[PBE+D3(BJ)] trigonal Ga3InTeSe3 (P3m1): cell parameter a = 3.920 Å, length of lattice vector c = 16.21 Å
[DFT-PBEsol] rutile vanadium dioxide, (100) surface plane, 9.1 Å thick layer: average nearest-neighbour interatomic distance = 1.830 Å, height difference between the highest and lowest nuclei in the film = 8.769 Å, minimum nearest-neighbour distance = 1.748 Å
[LAK] SrInCdSb2 (P3m1), Sn substituting for Sb (next to 1 Cd and 3 In), 8.33% Sn: near-Fermi-level density of states (DOS, window half-width ≈ 0.4 eV) = 0.256 states/eV per atom
[PBE+U] delafossite YCuO2 (R-3m), (11-20) surface, 5.3 Å film (remark: doubtful: it includes the strain energy of another functional's geometry): E_surf = 1.06 J/m2